Simulation summary

crystal & case & method & remark & ²⁷Al principal hyperfine constant Aii (smallest in magnitude) [MHz] & aluminum-27 A-tensor principal value ranked second by magnitude [MHz] & ²⁷Al principal hyperfine constant Aii (largest in magnitude) [MHz] \\
\hline
AlN & Ca on the Al site, charge 0, spin 1/2, about Cs symmetry, nucleus: Al with 4 N at 1.88 to 1.90 Å, 3.27 Å from the atom with the most spin & HSE06 & the isotropic part lacks core polarization & -0.13 & -0.29 & 1.84 \\